Computed values

- SnGeO<sub>4</sub> [I4<sub>1</sub>md, No. 109]: PBE cell volume per atom 11 Å³/atom